DFT results

* LaSi2P2N7 [Pmn21], (010) surface plane: r2SCAN surface formation energy 1.77 J/m2
* LuGe (lutetium monogermanide) [Cmcm], (111) surface plane: PBE surface formation energy 0.97 J/m2